We ran r2SCAN + SOC on holes in Rh3InPbS2 (space group R-3m) (remark: The undoped crystal's own electrons and holes change the coefficient by 10 μV/K or more up to 10²¹ per cm³ at 300 K, up to 10²¹ at 600 K and up to 10²¹ at 900 K, and the second set's often at heavier doping and lower temperature too. Those values, of which some even have their sign reversed, hang on the overlap, and on giving electrons and holes the same relaxation time. r2SCAN can close a real gap. HSE06 gives these bands no gap) and found that its Seebeck coefficient at 900 K (doping 1e+18 per cm³) is -4 μV/K, its Seebeck coefficient at 900 K (doping 1e+19 per cm³) is -3 μV/K, its Seebeck coefficient at 900 K (doping 1e+20 per cm³) is -1 μV/K and its Seebeck coefficient at 900 K (doping 1e+21 per cm³) is 26 μV/K. We ran r2SCAN + SOC on electrons as charge carriers in dibismuth tritelluride (space group C2/m) (remark: The undoped crystal's own electrons and holes change the coefficient by 10 μV/K or more up to 10¹⁹ per cm³ at 300 K, up to 10¹⁹ at 600 K and up to 10²⁰ at 900 K, and the second set's often at heavier doping and lower temperature too. Those values hang on the gap, and on giving electrons and holes the same relaxation time. r2SCAN usually makes a gap too narrow. HSE06 gives these bands a gap of 0.13 eV) and found that its Seebeck coefficient at 900 K (doping 1e+18 per cm³) is -23 μV/K, its Seebeck coefficient at 900 K (doping 1e+19 per cm³) is -33 μV/K, its Seebeck coefficient at 900 K (doping 1e+20 per cm³) is -92 μV/K and its Seebeck coefficient at 900 K (doping 1e+21 per cm³) is -53 μV/K. We ran HSE06 + SOC on electrons as charge carriers in As1 K1 Zn1 (space group P63/mmc) and found that its Seebeck coefficient at 900 K (doping 1e+18 per cm³) is -388 μV/K, its Seebeck coefficient at 900 K (doping 1e+19 per cm³) is -205 μV/K and its Seebeck coefficient at 900 K (doping 1e+20 per cm³) is -110 μV/K. When holes in CsB9H14 (space group P-1) is calculated with HSE06 + SOC (remark: The holes are so heavy that they may hop rather than move in bands, which the calculation assumes), the Seebeck coefficient at 900 K (doping 1e+18 per cm³) is 776 μV/K, the Seebeck coefficient at 900 K (doping 1e+19 per cm³) is 578 μV/K, the Seebeck coefficient at 900 K (doping 1e+20 per cm³) is 379 μV/K and the Seebeck coefficient at 900 K (doping 1e+21 per cm³) is 172 μV/K.